formula	symmetry	system	method	remark	result
V3GeC	Cmcm	(010) surface, ending in half a plane of Ge over 2 V	r2SCAN	-	work function 4.5 eV
Ca2Sr2P2O	#139	(101) face, terminated by CaO over Sr, from the bulk band edges	HSE06	-	ionization potential 2.8 eV
monoclinic aluminum orthoniobate	-	niobium vacancy (VNb)	r2SCAN with HSE06 band edges	-	unpaired electrons (charge +3) 2; unpaired electrons (charge +2) 1; unpaired electrons (charge 0) 1; unpaired electrons (charge -1) 2; unpaired electrons (charge -2) 1; unpaired electrons (charge -3) 0.00
TaHS2	#160	-	r2SCAN+rVV10	-	volume 15 Å³ per atom
Au3La3Sb4	#220	(100) face, terminated by a half layer of La2Au2 over 2 Sb, from the bulk band edges	r2SCAN+rVV10	-	ionization potential 4.3 eV
IrYSi2	#71	(100) face, terminated by IrYSi2 over IrYSi2	r2SCAN	-	work function 4.3 eV
Y2SrSi3O10	#2	strontium vacancy (VSr)	r2SCAN with HSE06 band edges	-	emission width at 300 K (electron capture at charge -1) 0.79 eV
GaCuTeSe	#24	(101) face, terminated by Te over Ga, from the bulk band edges	r2SCAN+rVV10	-	ionization potential 4.9 eV
X1-lanthanum monosilicate	-	magnesium replacing lanthanum (MgLa), site 4e at 0.01 0.12 0.23	DD-RSH-CAM	-	transition level above valence band (+2/+1) 2.17 eV; transition level below conduction band (+2/+1) 5.54 eV; transition level above valence band (+1/-1) 2.61 eV; transition level below conduction band (+1/-1) 5.10 eV
copper magnesium tin selenide (Cu2MgSnSe4)	#82	tin-on-magnesium antisite (SnMg), in the growth that favours it most	r2SCAN with HSE06 band edges	further charges may be stable	formation energy with Fermi level in mid gap 0.63 eV
Sr6Bi2PN	P21/c	(10-1) surface, ending in Sr over Sr and Sr	r2SCAN+rVV10	-	empty surface states below conduction bottom 0.25 eV; tensile surface stress averaged over directions 0.6 N/m
corundum-type gallium sesquioxide	-	migration of the oxygen vacancy, ion charge: -2, path: the easiest	r2SCAN on a learned potential's paths	-	migration barrier 1.39 eV
Dy2O3	Ia-3	C on O's site	DD-RSH-CAM	4f levels left out	transition level above valence band (+4/+2) 3.78 eV; transition level below conduction band (+4/+2) 3.13 eV; transition level above valence band (-1/-2) 5.15 eV; transition level below conduction band (-1/-2) 1.76 eV
1T-chromium ditelluride	#164	-	r2SCAN+rVV10	-	computed band gap with spin-orbit coupling 0.00 eV
dysprosium(III) iodate (Dy(IO3)3)	#14	sulfur replacing oxygen (SO), site 4e at 0.37 0.66 0.05	HSE06	4f levels left out	transition level above valence band (+4/+3) 1.46 eV; transition level below conduction band (+4/+3) 3.45 eV; transition level above valence band (+3/+2) 1.47 eV; transition level below conduction band (+3/+2) 3.44 eV; transition level above valence band (+2/0) 1.63 eV; transition level below conduction band (+2/0) 3.27 eV
baddeleyite-type hafnium(IV) oxide	-	yttrium–tin complex (YHf–SnHf)	HSE06	the host may rearrange around Y_Hf(+1)	binding energy (positive if they attract) (Sn_Hf(0) + Y_Hf(+1) → Sn_Hf–Y_Hf(+1)) 0.24 eV